Calculated properties

compound, space group, system, theory, remark, result
C₂H₁₈CdN₂O₁₂S₂, P1̄, biaxially strained by +1.6% in the (001) plane, rVV10, doubtful: the cell isn't fully relaxed, theoretical minimum direct band gap 4.379 eV
Ti₅Al₃C, P6₃/mcm, -, PET-OMAD-S (machine-learned potential), -, lowest zone-center optical phonon frequency (negative if imaginary) 57.95 1/cm
ordered Ti₂PtSi₁.₅Ge₀.₅, Amm2, -, PBEsol+DMFT, -, maximum dynamically screened moment of a d shell in the paramagnetic state 0.174 μ_B; maximum short-time (τ = 0) d-shell moment 1.655 μ_B; mass enhancement m*/m 1.198
NaFeP, P4/nmm, -, DFT-LDA, -, theoretical bandgap energy 0.00 eV
Ti₃Ga₄, Immm, -, SevenNet-l3i5 (machine-learned potential), without LO-TO splitting, highest optical phonon frequency at Γ 306 1/cm
Ti₃B₂O, C2/c, -, GGA-PBEsol, -, vL (polycrystal) 8.960 km s⁻¹; transverse sound velocity vt of the polycrystalline aggregate 5.230 km s⁻¹; Debye temperature from elastic constants 788.7 K
Sc4AuCu2Zn, R-3m, -, HSE, -, compression modulus 91 GPa
Ca3Ta2O3Se4, P63, on the lattice of Ca3Ta2O3S4, GGA-PBEsol, -, mean distance to the closest neighbouring atom 2.253 Å; average distance from the Se site to its first coordination shell 2.603 Å
CaSbO₃, C2/m, -, Hartree-Fock, -, theoretical minimum direct band gap 9.263 eV
SnBiSe3, R-3, "+1.6% biaxial strain in the (0001) plane, other dimensions held", optB88-vdW, doubtful: the gap is so narrow that the bands may be crossed or inverted, theoretical bandgap energy 0.08 eV
Pb5MgSe3Te3, P3m1, -4.5% biaxial strain in the (11-20) plane, HSE, -, theoretical bandgap energy 0.47 eV
TaAu₂Cu, P4/mmm, -, EAM (force field), doubtful: it relaxed to a cell whose proportions differ from the given one's by over 8%, C44 61.31 GPa; Poisson's ratio from the Hill-averaged bulk and shear moduli 0.421; vL (polycrystal) 3.054 km s⁻¹; transverse sound velocity vt of the polycrystalline aggregate 1.127 km s⁻¹; Debye temperature from elastic constants 149.8 K